DFT results

| Formula | Symmetry | System | Method | Result |
|---|---|---|---|---|
| Sn3Te2 | #11 | - | GGA-PBE | a-axis length 8.757 Å; unit-cell parameter b 4.031 Å; c 9.700 Å; calculated density 6.090 g/cm3; mean nearest-neighbor separation 3.094 Å; β (conventional cell) 103.2 degrees |
| HfSiC2 | #156 | phosphorus-for-carbon substitution (PC) (next to 1 Hf and 3 Si), 16.7% P doping | r²SCAN | a-axis length 3.417 Å; c 5.599 Å; doped-site bond distance d_avg, averaged over the 4 nearest neighbours 2.477 Å; ΔV_atom/V_atom 8.119 % |
| ordered YTiGe0.5Si0.5 | #99 | tin-for-germanium substitution (SnGe), substitution level 1/4 | DFT-LDA | a-axis length 3.984 Å; c 7.517 Å; doped-site bond distance d_avg, averaged over the 9 nearest neighbours 2.925 Å; ΔV_atom/V_atom 1.720 % |
| ZrSe3 | - | sheet | GGA-PBEsol | a-axis length 3.723 Å; unit-cell parameter b 5.355 Å; mean nearest-neighbor separation 2.549 Å; height difference Δz between the highest and lowest atoms 6.154 Å; average nearest-neighbor distance around Zr (CN = 8) 2.756 Å |
| GaAlN2 | Pm | - | GGA-PBE | a-axis length 5.483 Å; unit-cell parameter b 3.166 Å; c 10.50 Å; β (conventional cell) 100.1 degrees |
| AuIn4 | Ccce | - | r²SCAN | a-axis length 6.429 Å; unit-cell parameter b 12.07 Å; c 6.424 Å; calculated density 8.745 g/cm3; mean nearest-neighbor separation 2.860 Å; shortest interatomic contact 2.860 Å |
| LaY | #156 | - | GGA-PBE | a-axis length 3.678 Å; c 11.86 Å; calculated density 5.445 g/cm3; mean nearest-neighbor separation 3.599 Å; shortest interatomic contact 3.543 Å |
| Rb3Cr2Cl9 | P63/mmc | Br substituting for Cl (4-fold site), 1 in 18 | r²SCAN | a-axis length 7.047 Å; c 17.85 Å; doped-site bond distance d_avg, averaged over the 2 nearest neighbours 2.604 Å; ΔV_atom/V_atom 1.044 % |
| InAl2P3 | #44 | - | GGA-PBEsol | a-axis length 3.960 Å; unit-cell parameter b 11.87 Å; c 5.600 Å |
| ordered Sn0.5Ge0.5S0.5Se0.5 | #26 | - | rev-vdW-DF2 | a-axis length 3.917 Å; unit-cell parameter b 4.492 Å; c 11.03 Å; calculated density 5.176 g/cm3; mean nearest-neighbor separation 2.572 Å; mean interlayer d-spacing 5.513 Å |
| ordered CuInS0.5Se1.5 | #5 | chlorine-for-selenium substitution (ClSe) (site 1 of 2), 16.7% Cl doping | DFT-LDA | a-axis length 12.87 Å; unit-cell parameter b 5.626 Å; c 5.668 Å; doped-site bond distance d_avg, averaged over the 4 nearest neighbours 2.597 Å; ΔV_atom/V_atom 1.197 % |
| rock-salt TiN | Fm-3m | Zr substituting for Ti, 6.25% Zr | GGA-PBEsol | a-axis length 4.233 Å; doped-site bond distance d_avg, averaged over the 6 nearest neighbours 2.173 Å; ΔV_atom/V_atom 1.893 % |